DFT results

At the r2SCAN+rVV10 level, a top Ti atom (originally bonded to 5 O) carrying 1 HCOO (the surface has 1 H on its O atoms) on clean (101) surface of anatase TiO2 (1.55 nm² surface cell) shows a Ti Bader charge of 2.35 e, a Q_Bader(ligands, total) of -0.67 e, a displacement of the Ti atom toward the vacuum of 0.21 angstrom, a minimum bond length of the Ti atom to the surface of 1.82 angstrom and a N_b(Ti–surface), remaining of 5.

At the r²SCAN level, titanium at an interstitial site (Ti_{i}) in cubic boron arsenide (remark: this charge state isn't settled) shows a Bader charge on Ti for defect charge state q = +1 of 1.16 e and a Bader charge on Ti for defect charge state q = 0 of 1.10 e.

According to r²SCAN, a titanium substitutional on hafnium (Ti_{Hf}) in o-hafnium dioxide [Pca21] has a Bader charge on Ti for defect charge state q = +2 of 2.33 e, a Bader charge on Ti for defect charge state q = 0 of 2.36 e, a Bader charge on Ti for defect charge state q = -1 of 2.05 e and a Bader charge on Ti for defect charge state q = -2 of 1.67 e.

According to r2SCAN+rVV10, interstitial Ti in 2H-MoS2 [P63/mmc] (remark: this charge state isn't settled) has a Bader charge on Ti for defect charge state q = 0 of 1.44 e.

At the r²SCAN level, Ti on Ga's site in zinc-blende GaAs [F-43m] shows a Bader charge on Ti for defect charge state q = +1 of 1.55 e, a Bader charge on Ti for defect charge state q = 0 of 1.45 e and a Bader charge on Ti for defect charge state q = -1 of 1.28 e.

At the r²SCAN level, a titanium substitutional on scandium (Ti_{Sc}) in cubic scandium(III) oxide (Wyckoff 8a site, 6-fold coordinated by O, mean neighbour distance 2.12 Å) shows a Bader charge on Ti for defect charge state q = +1 of 2.36 e, a Bader charge on Ti for defect charge state q = 0 of 2.03 e and a Bader charge on Ti for defect charge state q = -1 of 1.70 e.

According to r²SCAN, interstitial Ti in MgO [Fm-3m] has a Bader charge on Ti for defect charge state q = +3 of 1.86 e, a Bader charge on Ti for defect charge state q = +2 of 1.24 e, a Bader charge on Ti for defect charge state q = +1 of 0.77 e and a Bader charge on Ti for defect charge state q = 0 of 0.37 e.

At the r²SCAN level, Ti on Si's site in β-Si3N4 [P63/m] shows a Bader charge on Ti for defect charge state q = 0 of 2.09 e and a Bader charge on Ti for defect charge state q = -1 of 1.83 e.

According to HSE06, substitutional Ti on the Mo site in freestanding 2H-MoTe2 monolayer (remark: such sites, shapes and spins missed their lab check) has a net atomic charge of Ti from Bader analysis, charge state -1 of 1.43 e, a spin magnetic moment per supercell, charge state -2 of 0.0 μ_B, a d(Ti–Te) to the nearest neighbour at q = -2 of 2.72 angstrom and a net atomic charge of Ti from Bader analysis, charge state -2 of 1.43 e.

According to r²SCAN, interstitial Ti in diamond-cubic Ge [Fd-3m] has a Bader charge on Ti for defect charge state q = +2 of 1.22 e and a Bader charge on Ti for defect charge state q = +1 of 1.10 e.

According to r²SCAN, a titanium substitutional on hafnium (Ti_{Hf}) in triclinic ordered Hf0.5Zr0.5O2 [P-1] (chemically ordered alloy) has a Bader charge on Ti for defect charge state q = 0 of 2.35 e, a Bader charge on Ti for defect charge state q = -1 of 2.05 e and a Bader charge on Ti for defect charge state q = -2 of 1.76 e.